When alpha-Ti (P6_3/mmc) (r2SCAN-optimized geometry) is calculated with LAK + Boltzmann transport with a constant mean free path (remark: the same calculation in r2SCAN missed its lab check; the lattice has imaginary phonons at 295 K in one or more functionals), the apparent carrier conc. n_Hall at 295 K (from magnitude of avg. RH) is 5.08 ×10²² cm⁻³ and the Hall mobility per nm of mean free path at 295 K is 1.00 cm²/Vs. When SrNi3Ge2 (P6_3/mmc) (r2SCAN-optimized geometry) is calculated with PBEsol + Boltzmann transport with a constant mean free path (remark: the same calculation in r2SCAN missed its lab check; so anisotropic that a polycrystal's value can lie far from the mean), the apparent carrier conc. n_Hall at 295 K (from magnitude of avg. RH) is 2.03 ×10²² cm⁻³ and the Hall mobility per nm of mean free path at 295 K is 2.36 cm²/Vs. We ran LAK + Boltzmann transport with a constant mean free path on Pd2As (Cmc2_1) (after r2SCAN structural relaxation, unit cell with a < c < b) (remark: the same calculation in r2SCAN missed its lab check) and found that its apparent carrier conc. n_Hall at 295 K (from magnitude of avg. RH) is 3.07 ×10²² cm⁻³ and its Hall mobility per nm of mean free path at 295 K is 0.808 cm²/Vs. We ran r2SCAN + Boltzmann transport with a constant mean free path on YCu4Al8 (I4/mmm) (r2SCAN-optimized geometry) (remark: this method missed its lab check; the bands' parts of the mean Hall coefficient nearly cancel, so unequal scattering could change even its sign) and found that its apparent carrier conc. n_Hall at 295 K (from magnitude of avg. RH) is 26.7 ×10²² cm⁻³ and its Hall mobility per nm of mean free path at 295 K is 0.134 cm²/Vs. When CaIr2Ge2 (I4/mmm) (r2SCAN structure) is calculated with r2SCAN + Boltzmann transport with a constant mean free path (remark: this method missed its lab check; the bands' parts of the mean Hall coefficient nearly cancel, so unequal scattering could change even its sign), the apparent carrier conc. n_Hall at 295 K (from magnitude of avg. RH) is 11.6 ×10²² cm⁻³ and the Hall mobility per nm of mean free path at 295 K is 0.282 cm²/Vs. We ran LAK + Boltzmann transport with a constant mean free path on Li2AgPb (F-43m) (r2SCAN structure) (remark: the same calculation in r2SCAN missed its lab check) and found that its apparent carrier conc. n_Hall at 295 K (from magnitude of avg. RH) is 2.61 ×10²² cm⁻³ and its Hall mobility per nm of mean free path at 295 K is 1.86 cm²/Vs. We ran HSE06 + Boltzmann transport with a constant mean free path on AgMo6Te6 (C2/m) (r2SCAN structure, axes b < c < a) (remark: the same calculation in r2SCAN missed its lab check; without dispersion, so weakly bound layers or chains may lie too far apart; the mean Hall coefficient's sign depends on the scattering that is assumed; so anisotropic that a polycrystal's value can lie far from the mean) and found that its apparent carrier conc. n_Hall at 295 K (from magnitude of avg. RH) is 0.511 ×10²² cm⁻³ and its Hall mobility per nm of mean free path at 295 K is 1.63 cm²/Vs. We ran r2SCAN + Boltzmann transport with a constant mean free path on Cu3SbSe4 (I-42m) (r2SCAN-optimized geometry) (remark: this method missed its lab check) and found that its apparent carrier conc. n_Hall at 295 K (from magnitude of avg. RH) is 0.490 ×10²² cm⁻³ and its Hall mobility per nm of mean free path at 295 K is 2.43 cm²/Vs.